Crystal & Symmetry & System & Functional & HSE06 band gap of the underlying bands, including spin–orbit coupling [eV] \\
\hline
ordered Cd$_{0.5}$Zn$_{0.5}$Te & I$\bar{4}$2d & - & r2SCAN's bands fitted to HSE06's (with spin-orbit coupling) & 1.61 \\
MgZn2Se3 & Imm2 & - & r2SCAN's bands fitted to HSE06's (with spin-orbit coupling) & 2.69 \\
CaBi2O4 & C2/m & - & r2SCAN's bands fitted to HSE06's (with spin-orbit coupling) & 2.81 \\
delafossite CuGaO2 & R-3m & - & r2SCAN's bands fitted to HSE06's (with spin-orbit coupling) & 2.48 \\
Cu$_{2}$Ga$_{2}$Te$_{3}$S & C2 & - & r2SCAN's bands fitted to HSE06's (with spin-orbit coupling) & 1.33 \\
Sc$_{2}$SeS$_{2}$ & Immm & - & r2SCAN's bands fitted to HSE06's (with spin-orbit coupling) & 1.86 \\
CuIn$_{5}$Se$_{4}$S$_{4}$ & P$\bar{4}$2m & - & r2SCAN's bands fitted to HSE06's (with spin-orbit coupling) & 1.42 \\
BaSiP$_{2}$ & C2/c & - & r2SCAN's bands fitted to HSE06's (with spin-orbit coupling) & 1.42 \\
PbSnS$_{2}$ & Pmc2$_{1}$ & - & r2SCAN's bands fitted to HSE06's (with spin-orbit coupling) & 0.81 \\
BeSnP2 & I-42d & temperature: 300, bands: hse06, carriers: holes, doping: 19 & r2SCAN's bands fitted to HSE06's (with spin-orbit coupling) & 1.60 \\
La$_{3}$GaO$_{6}$ & Cmc2$_{1}$ & - & r2SCAN's bands fitted to HSE06's (with spin-orbit coupling) & 5.47 \\
ScNbPd$_{2}$Sn$_{2}$ & R3m & - & r2SCAN's bands fitted to HSE06's (with spin-orbit coupling) & 0.63 \\
Ag2MgGeTe4 & I-4 & temperature: 900, bands: hse06, carriers: electrons, doping: 19 & r2SCAN's bands fitted to HSE06's (with spin-orbit coupling) & 0.90 \\
AlTe & P6$_{3}$/mmc & - & r2SCAN's bands fitted to HSE06's (with spin-orbit coupling) & 1.03 \\
MgZnTeSe & R3m & - & r2SCAN's bands fitted to HSE06's (with spin-orbit coupling) & 2.25 \\
Ba$_{3}$AsP$_{2}$ & P$\bar{6}$2m & - & r2SCAN's bands fitted to HSE06's (with spin-orbit coupling) & 1.21 \\